According to r2SCAN+D3(BJ), Zr<sub>2</sub>PbAsTe<sub>2</sub> in P-4m2 has a lowest optical-branch frequency at the BZ center (negative for an imaginary mode) of 66.40 cm^-1.

At the rev-vdW-DF2 level, Rb<sub>2</sub>CaBrClI<sub>2</sub> in Immm (remark: doubtful: the cell and its end members may not have kept one structure) shows an alloy formation enthalpy from the I4/mmm parent compounds Rb<sub>2</sub>CaCl<sub>2</sub>I<sub>2</sub> and Rb<sub>2</sub>CaBr<sub>2</sub>I<sub>2</sub> of 0.996 meV atom⁻¹.

According to PBEsol, K4AuICl2 in P2/m has a Hill-averaged shear modulus G<sub>H</sub> of 7.62 GPa, a Hill Young's modulus E<sub>H</sub> of 19.54 GPa, a maximum zone-centre phonon frequency ω<sub>max</sub> of the modelled cell of 149.3 cm^-1, a ν<sub>H</sub> of 0.282, a longitudinal wave speed c<sub>L</sub> in a polycrystal of 2.765 km s⁻¹ and a S-wave velocity of the polycrystalline material of 1.523 km s⁻¹.

According to PBEsol, LiRhS2 in P-3m1 (+1.5% shear strain between [0001] and [1-100]) (remark: without LO-TO splitting) has an ω<sub>max</sub>(Γ) of 335 cm^-1.

At the PBEsol level, WTi<sub>5</sub>C<sub>6</sub> in P-6m2 (fixed WMo<sub>5</sub>C<sub>6</sub> cell) shows a DOS within ~0.4 eV of E<sub>F</sub> of 0.497 states/eV per atom.

According to HSE06, TaW<sub>4</sub>Nb in P-3m1 has a lowest optical-branch frequency at the BZ center (negative for an imaginary mode) of 153.6 cm^-1.

According to HSE12+SOC, PtSi2 in Fm-3m has an average volume per atom of 15.7 Å³/atom.

According to SevenNet-0 (machine-learned potential), HfSn<sub>2</sub>PtS<sub>8</sub> in C2/m has an average volume per atom of 23.3 Å³/atom.

According to PBE0, Al<sub>3</sub>BP<sub>4</sub> in R3m has a computed bandgap of 2.57 eV.

Experiment gives unstrained NbN (δ, cubic, Fm-3m) a band gap of 0 eV (a metal, no gap). At the LAK level, WC-type NbN in P-6m2 (+2.4% shear strain between [11-20] and [0001]) shows a computed bandgap of 0.00 eV.

At the r²SCAN level, Rh<sub>6</sub>SnSb in Fm-3m shows a λ<sub>e</sub>-ph of 0.482 and an electron mean free path (EMFP) at 300 K of 4.874 nm.

At the r²SCAN level, Fe<sub>5</sub>Ni in P4/mmm (remark: not the ground state) shows a cell length a of 2.473 Å, a cell length c of 11.52 Å, a mass density of 7.964 g/cm^3, a mean nearest-neighbour distance of 2.473 Å, a min. Ni–1NN distance of 2.473 Å and a longest Ni–neighbour distance in the first coordination sphere of 2.499 Å.

At the HSE06 level, NiAlGe in F-43m (12 GPa) shows a computed bandgap of 0.00 eV.

At the PBEsol level, MgSn2As2 in Cmc21 shows a formation energy per atom of -0.14 eV per atom.

According to HSE06, TaCr<sub>2</sub>N in Cmmm has a B<sub>0</sub> of 303 GPa.

At the PBEsol+DMFT level, Sc<sub>3</sub>TiIn<sub>4</sub> in I4/mmm (fixed LuSc<sub>3</sub>In<sub>4</sub> cell) shows a largest lasting magnetic moment of any d shell in the paramagnetic regime of 1.191 μB and a largest instantaneous d-shell magnetic moment of 1.923 μB.

According to SevenNet-0 (machine-learned potential), AgAcPH in P4/nmm has an average volume per atom of 18.8 Å³/atom.

At the PET-OMAD-S (machine-learned potential) level, Mg<sub>2</sub>CuSi<sub>2</sub> in P4/mbm shows a Hill-averaged shear modulus G<sub>H</sub> of 25.02 GPa, a Hill Young's modulus E<sub>H</sub> of 67.87 GPa, a stiffness matrix element C11 of 115.3 GPa, a stiffness matrix element C12 of 79.15 GPa, a stiffness matrix element C13 of 52.07 GPa and a stiffness matrix element C33 of 115.6 GPa.

At the r²SCAN level, Sc<sub>2</sub>AlN<sub>3</sub> in Immm (remark: without LO-TO splitting) shows an ω<sub>max</sub>(Γ) of 639 cm^-1.

At the HSE06+D3(BJ) level, Zr<sub>2</sub>TaSe<sub>4</sub>Te<sub>2</sub> in C2/m shows a formation energy per atom of -1.12 eV per atom.

According to r2SCAN+D3(BJ), YAuS<sub>2</sub> in P2/m has an average volume per atom of 22.9 Å³/atom.

At the r2SCAN+rVV10 level, 1T-tantalum diselenide in P-3m1 shows a DOS within ~0.2 eV of E<sub>F</sub> of 0.517 states/eV per atom and an average v<sub>F</sub> of 5.238 10⁵ m/s.

According to HSE06, magnesium sulphide in P6<sub>3</sub>mc (input structure in space group P63mc) has a computed bandgap of 4.56 eV.

According to rVV10, HfZr<sub>2</sub>Se<sub>3</sub>Te<sub>3</sub> in Cm has an average volume per atom of 29.0 Å³/atom.